Simulation summary

Within r2SCAN+D3(BJ)-ATM, the neutral oxygen self-interstitial (O_i) in francium yttrium oxide (FrYO2) in P6_3/mmc (32-atom supercell, referenced to the pure elements) is found to have a ΔEf of 2.2 eV.
A sheet of tantalum molybdenum sulfide (TaMoS4) in Pmma (2L) was studied in rVV10, where its cleaving energy equals 0.5 J/m².
A neutral magnesium vacancy (V_Mg) (site 2 of 4) in magnesium cadmium zinc oxide (Mg4CdZn3O8) in Pm (simulation box of 32 atoms) was studied in GGA-PBEsol, where its M_tot per cell equals 2 μ_B and its maximum local spin moment equals 0.361 μ_B.
Ruthenium on the magnesium site (Ru_Mg) in magnesium molybdenum nitride (MgMoN2) in P6_3/mmc (1/8 substitution) was studied in r²SCAN, where its lattice constant a equals 2.904 Å, its cell length c equals 10.63 Å, its average bond length at the dopant site (6 nearest neighbors) equals 2.173 Å and its change in cell volume per atom equals 0.618 %.
Within GGA-PBEsol, the Pt-Al compound Pt5Al in Cmmm is found to have an electronic density of states near the Fermi level (within about 0.2 eV) of 0.792 states/eV per atom, a Hill shear modulus of 82.58 GPa, a Hill Young's modulus EH of 224.3 GPa, a νH of 0.358, a longitudinal sound velocity vl (polycrystalline) of 4.452 km/s and a speed of sound (shear waves, polycrystal) of 2.093 km/s.
nickel sulfide (NiS2) in P2_1/c was studied in r2SCAN+rVV10, where its mean interlayer distance equals 3.553 Å.
Germanium on the antimony site (Ge_Sb) in InAlPSb in Pmc2_1 (1/8 substitution) was studied in GGA-PBEsol (remark: doubtful), where its substitution energy equals 0.4 eV.
Within vdW-DF2, a neutral nitrogen vacancy (V_N) in pyrite-type PdN2 (simulation box of 48 atoms) is found to have a calculated E_LUMO − E_HOMO of 0.000 eV.